Calculated properties

When monoclinic In3Au2Sb3P2 (C2/m) is calculated with r2SCAN meta-GGA, the density of states N(E) averaged over approximately EF ± 0.2 eV is 0.407 states/eV per atom.
When monoclinic MnFeCo2Pd6 (P2_1/m) is calculated with DFT (PBEsol), the density of states N(E) averaged over approximately EF ± 0.4 eV is 0.913 states/eV per atom, the spin polarization near the Fermi level is -54.46 % and the maximum spin magnetic moment on a single atom is 3.825 Bohr magnetons.
We ran r2SCAN meta-GGA on tetragonal YFeC2 (P4/nmm) (remark: doubtful; without LO-TO splitting) and found that its maximum zone-center phonon frequency (no LO-TO splitting) is 1195 cm⁻¹.
When K2CdSiTe4 (I-42m) (+3% biaxial strain in the (110) plane) is calculated with PET-MAD-S 1.6 (machine-learned potential), the strain-induced change in total energy is 8.315 meV/atom and the half-trace of the in-plane stress tensor (compression negative) is 1.242 GPa.
We ran DFT (PBEsol) on tetragonal TaW4Cr4 (I4/mmm) (-1% biaxial strain in the (001) plane) and found that its average volume per atom is 13.8 A^3/atom.
When IrCo3 (Pm-3m) is calculated with DFT (PBEsol), the magnetization M is 1.39 μB per atom.
When rhombohedral CaCo3SiGe3O12 (R-3) is calculated with DFT (PBEsol), the E_f is -1.62 eV atom⁻¹.
We ran DFT (PBEsol) on orthorhombic YPdMn (Pmma) (remark: not the ground state; doubtful) and found that its K0 is 114 GPa.
When orthorhombic CrAsSiO (Pmmn) (spins up-down-up-down) is calculated with r2SCAN meta-GGA (remark: doubtful), the density of states N(E) averaged over approximately EF ± 0.4 eV is 0.197 states/eV per atom.
We ran DFT (PBEsol) on Mg2AlSbN4 (Pmn21) (+1.5% uniaxial strain along [001], other dimensions held) and found that its hole effective mass mh* harmonically averaged over directions is 1.372 m0, its strain-induced change in total energy is 2.003 meV/atom and its σ_uniaxial (tensile > 0) is 3.553 GPa.
We ran rVV10 on triclinic C14H4S12 (P-1) (+1% uniaxial strain along [010]) and found that its strain-induced change in total energy is 0.145 meV/atom and its σ_uniaxial (tensile > 0) is 0.238 GPa.
When CuFeBi (P4/nmm) (+1.6% uniaxial strain along [001], other dimensions held) is calculated with PBEsol+SOC, the density of states N(E) averaged over approximately EF ± 0.2 eV is 0.452 states/eV per atom, the maximum spin magnetic moment on a single atom is 2.508 Bohr magnetons and the maximum on-site orbital magnetic moment (absolute value) is 0.118 Bohr magnetons.